Computed values

compound	space group	system	method	remark	result
Be-substituted wurtzite Zn0.67Mg0.33O (8.33% cation-site substitution)	-	fully relaxed, single Zn28Mg16Be4O48 SQS, single domain	r2SCAN+rVV10	not checked against measurements	elastic constant C11 215 GPa; elastic constant C12 124 GPa; elastic constant C13 110 GPa; elastic constant C33 202 GPa; elastic constant C44 47 GPa
Wulff-shaped particle of tetragonal (P42/nmc) HfO2	-	with water at a chemical potential of -1.0 eV from a free molecule's energy at 0 K, from bulk and surface energies alone	one-shot HSE06 on r2SCAN+rVV10 orbitals and geometries	the same calculation in r2SCAN+rVV10 missed its lab check; rough under about 2 nm	equivalent sphere diameter below which it is more stable than the monoclinic (P21/c) phase (at that phase's density) 0.52 nm
the reaction Rh(C2H5)(PF3)2* → Rh(PF3)2* + C2H5* on Rh(111)	-	-	optB88-vdW//rev-vdW-DF2	this method puts whole depositions too far uphill	reaction energy (each species adsorbed separately) 0.06 eV
diamond-cubic Ge	Fd-3m	interstitial Au	HSE06 hybrid DFT	an unsure finite-size correction; a lower state may be missing; the guest may have taken a host atom's site; spin-orbit coupling matters here, and is left out; less sure for a partly filled d or f shell; this method missed its lab check	transition level above valence band (+1/-1) 0.63 eV; transition level below conduction band (+1/-1) 0.13 eV
Sn:HfO2 in the antipolar Pbca phase, 12.5 cation% Sn	-	no applied stress, one SQS realization with cell contents Hf28Sn4O64	r2SCAN+rVV10	-	volume per cation site 32.84 Å³
pristine Ru(0001) compared to a-HfO2 with a surface OH density of 6.7 per nm²	-	initial uptake of MoO2Cl2 after the inhibitor 3-hexyne (100 Pa; a full layer wherever it stays), p_precursor = 10 Pa	transition-state theory on rev-vdW-DF2//r2SCAN+rVV10 (no better than guessing on published processes)	this method missed its lab check on sticking probabilities; first steps on ideal surfaces, not a film's selectivity; one patch of a glass that a learned potential made; the limits are for a further step that takes 1 s or no time; this approach missed its lab check on selectivity; uptake on Ru(0001) is rough	lower limit of log10 of the uptake rate on Ru(0001) over that on HfO2 (250 °C) -13.8; lower limit of log10 of the uptake rate on Ru(0001) over that on HfO2 (400 °C) -14.6; lower limit of log10 of the uptake rate on Ru(0001) over that on HfO2 (550 °C) -14.7; upper limit of log10 of the uptake rate on Ru(0001) over that on HfO2 (250 °C) -8.4; upper limit of log10 of the uptake rate on Ru(0001) over that on HfO2 (400 °C) -7.4; upper limit of log10 of the uptake rate on Ru(0001) over that on HfO2 (550 °C) -6.3
rock-salt MgO	-	boron-vacancy pair (B_Mg–V_Mg), energetically preferred configuration in each charge state	DD-r2SCAN	the supercell may bias an open shell's anisotropy; not checked against measurements	slope of the formation energy with tensile biaxial strain in the (001) plane (charge 0, minimum over orientations) -33 meV/%; slope of the formation energy with tensile biaxial strain in the (001) plane (charge 0, maximum over orientations) 3 meV/%; slope of the formation energy with tensile strain under uniaxial stress along [110] (charge 0, minimum over orientations) -43 meV/%; slope of the formation energy with tensile strain under uniaxial stress along [110] (charge 0, maximum over orientations) 40 meV/%
gaseous NiS⁻	-	doublet, anion of: nickel monosulfide	B2GP-PLYP-D3(BJ)//ωB97X-D3(BJ)	a ground state's spin is unsure; spin-contaminated; an electronic state is unsure	electronic energy of the quartet relative to the doublet -0.09 eV
gas-phase S⁺ formation via e⁻ + YS → Y + S⁺ + 2e⁻	-	-	B2GP-PLYP-D3(BJ)//ωB97X-D3(BJ)	not checked against measurements; an atom's spin-orbit lowering may be too small	thermochemical threshold energy at 0 K 15.69 eV
amorphous As2Se3	-	reaction As-Se + H2O → As-OH + H-Se of one molecule with one As-Se bond, at one 2.4 Å bond picked as typical, with the attacked As bonded to 3 Se, and the leaving Se to 1 Se and 1 As at an angle of 97° to the bond	r2SCAN on r2SCAN+rVV10 geometries	the same calculation in r2SCAN+rVV10 missed its lab check on reaction energies; a learned potential made the glass	reaction energy (from the free gas and the empty glass, negative if favourable) 0.85 eV
a-InZnO (In:Zn = 1:3)	-	O atom (neighbours Zn at 1.94 Å (which has 4 O), Zn at 1.98 Å (4 O), Zn at 1.99 Å (5 O), Zn at 2.15 Å (4 O); 3.55 Å from the defect) at an O vacancy (charge 0; the missing O was bonded to 4 Zn; nearest metals Zn at 1.5 Å, Zn at 1.9 Å, Zn at 2.2 Å, Zn at 2.3 Å and Zn at 3.3 Å), spectral broadening 1 eV, measured ZnO peak used as the energy calibration standard	r2SCAN with half a core hole	not checked against measurements; a learned potential made the glass; includes a lasting rearrangement of the glass	peak cross-section of the O K-edge absorption (1st of 2 peaks) 1.20 Mb; peak cross-section of the O K-edge absorption (2nd of 2 peaks) 0.98 Mb
the reaction CH2NCH2* → CH2NCH* + H* on Ni/Si-terminated NiSi(111)	-	-	harmonic transition-state theory on RPBE//rev-vdW-DF2	-	log10 of the forward rate constant in s⁻¹ (200 °C) 1.3; log10 of the forward rate constant in s⁻¹ (300 °C) 3.4; log10 of the forward rate constant in s⁻¹ (400 °C) 4.9; log10 of the backward rate constant in s⁻¹ (300 °C, per site at unit coverages) 4.5
Sn replacing one Si atom at a depth of 3.1 Å in Ni-terminated δ-Ni2Si(100)	-	b < a < c setting	RPBE on rescaled rev-vdW-DF2 geometries	the same calculation in rev-vdW-DF2 missed its lab check on pure metals; the clean slab may be magnetic	substitution energy (Sn taken from solid α-Sn, Si returned to solid Si) 1.77 eV
gas-phase dissociative electron attachment e⁻ + AlEt → Al⁻ + C2H5	-	-	CCSD(T)//ωB97X-D3(BJ)	not checked against measurements	thermochemical threshold energy at 0 K 2.34 eV
bare TiN(100)	-	surface Ti atom (bonded to 5 N, and to Br of the adsorbate; level with the adsorbate-free surface's top heavy atom) beside reacted HBr (split into Br (on Ti) and H (on Ti)), coverage 0.86 per nm²	r2SCAN ΔSCF on r2SCAN+rVV10 geometries	its lab check passed, but had no case like this; other products may be lower	core-level Ti 2p3/2 binding-energy shift (relative to the substrate's own line) 0.47 eV; initial-state part of the Ti 2p3/2 shift (relative to the substrate's own line) 0.57 eV; final-state (screening) part of the Ti 2p3/2 shift (relative to the substrate's own line) -0.10 eV
amorphous SiO2 with 4.1 Si-CH3 per nm²	-	C atom (in a molecule with no bond to the surface; bonded to 3 H and C; 1.5 Å above the adsorbate-free surface's top heavy atom) of intact adsorbed (3-aminopropyl)triethoxysilane, coverage 0.69 per nm²	HSE06 ΔSCF on r2SCAN+rVV10 geometries	not checked against measurements; one small patch, and a learned potential made the glass	core-level C 1s binding-energy shift (relative to C bonded to 3 H and C in gaseous APTES) -0.88 eV